r²SCAN gives Mn$_{3}$Al (P4/mmm, #123) a D$_{calc}$ of 7.153 g cm⁻³, a nearest-neighbor distance averaged over all atoms of 2.407 Å, a lattice parameter a of 2.766 Å, a c-axis length of 5.818 Å and an average distance from the Mn site to its 14 nearest neighbors of 2.588 Å.
r²SCAN gives Cd3PbTe4 (Pm-3m) a D$_{calc}$ of 7.352 g cm⁻³, a nearest-neighbor distance averaged over all atoms of 3.100 Å, a lattice parameter a of 6.199 Å and an average distance from the Te site to its 6 nearest neighbors of 3.100 Å.
r²SCAN predicts that Mn$_{5}$Ru (P$\bar{6}$2m, #189) has a D$_{calc}$ of 9.462 g cm⁻³, a nearest-neighbor distance averaged over all atoms of 2.470 Å, a lattice parameter a of 4.356 Å, a c-axis length of 4.013 Å and an average distance from the Ru site to its 12 nearest neighbors of 2.510 Å.
GGA-PBEsol predicts that SrLi$_{2}$Se$_{2}$ (C2/c, #15) has a D$_{calc}$ of 3.589 g cm⁻³, a nearest-neighbor distance averaged over all atoms of 2.566 Å, a lattice parameter a of 4.521 Å, a unit-cell parameter b of 16.21 Å, a c-axis length of 6.576 Å and a conventional unit-cell parameter β of 94.83 deg.
r²SCAN gives In$_{3}$AlN$_{2}$As$_{2}$ (Pmm2, #25) a D$_{calc}$ of 5.781 g cm⁻³, a nearest-neighbor distance averaged over all atoms of 2.218 Å, a lattice parameter a of 3.709 Å, a unit-cell parameter b of 7.817 Å, a c-axis length of 5.442 Å and an average distance from the As site to its 4 nearest neighbors of 2.526 Å.
HSE06 gives In3AlGa2P3Sb3 (P31m) (P31m order with 33% unlike pairs) a D$_{calc}$ of 4.911 g cm⁻³, a nearest-neighbor distance averaged over all atoms of 2.494 Å, a lattice parameter a of 7.360 Å and a c-axis length of 13.97 Å.
r²SCAN gives BaCa$_{4}$Bi$_{2}$O$_{2}$ (Pmm2, #25) a D$_{calc}$ of 5.208 g cm⁻³, a nearest-neighbor distance averaged over all atoms of 2.610 Å, a lattice parameter a of 4.856 Å, a unit-cell parameter b of 5.024 Å, a c-axis length of 9.770 Å and an average distance from the Ba site to its 2 nearest neighbors of 2.564 Å.
r²SCAN predicts that Y$_{3}$RuPb$_{3}$Ge$_{2}$ (P$\bar{6}$2m, #189) has a D$_{calc}$ of 8.798 g cm⁻³, a nearest-neighbor distance averaged over all atoms of 2.940 Å, a lattice parameter a of 7.647 Å, a c-axis length of 4.229 Å and an average distance from the Pb site to its 6 nearest neighbors of 3.010 Å.